DFT results

Within PBEsol, tetragonal AlSc2CSn (P4/mmm) is found to have a ΔH_f of -0.6 eV per atom.

Within RPA@r2SCAN, hexagonal La-Pd-In compound LaPdIn (P-6m2) is found to have a ΔH_f of -0.7 eV per atom.

orthorhombic indium gallium scandium nitride (InGa2Sc3N6) (Amm2) was studied in PET-OMat-S (machine-learned potential), where its ΔH_f equals -0.9 eV per atom.

Within vdW-DF2, Sn5Zn2Se3Te4 (Imm2) (remark: doubtful: it includes the strain energy of another functional's geometry) is found to have a ΔH_f of -0.2 eV per atom.

monoclinic zirconium nickel silicide (Zr4NiSi4) (C2/m) was studied in OFR2 (remark: doubtful: it includes the strain energy of another functional's geometry), where its ΔH_f equals -0.9 eV per atom.

Within PBEsol, cubic Cr-Tl compound CrTl (Fd-3m) is found to have a ΔH_f of 0.8 eV per atom.

monoclinic In3Ga2P2As3 (Cm) was studied in MACE-MPA-0 (machine-learned potential), where its ΔH_f equals -0.3 eV per atom.

hexagonal MoVS2Se2 (P-6m2) was studied in optB88-vdW (remark: doubtful: it includes the strain energy of another functional's geometry), where its ΔH_f equals -0.9 eV per atom.

Within PBEsol, MnNiGa (P63/mmc) is found to have a ΔH_f of -0.3 eV per atom.

CsGaTe2 (Ama2) was studied in WC (remark: doubtful: it includes the strain energy of another functional's geometry), where its ΔH_f equals -0.6 eV per atom.

rhombohedral Pb3GeSe4 (R-3m) was studied in PET-OMAD-S (machine-learned potential), where its ΔH_f equals -0.4 eV per atom.

Within PBEsol, monoclinic Co-Pt-Cu compound Co3Pt2Cu2 (C2/m) is found to have a ΔH_f of 0.0 eV per atom.

tetragonal Rh-Pt-Al compound RhPtAl2 (P4/mmm) was studied in LDA, where its ΔH_f equals -1.0 eV per atom.

rhombohedral La-Mn compound La2Mn17 (R-3m) was studied in r2SCAN (remark: doubtful: it includes the strain energy of another functional's geometry), where its ΔH_f equals 0.3 eV per atom.

rhombohedral PbSiC2 (R3m) was studied in r2SCAN+rVV10, where its ΔH_f equals 0.9 eV per atom.

Within r2SCAN+rVV10, rhombohedral LaH2I (R-3m) is found to have a ΔH_f of -1.2 eV per atom.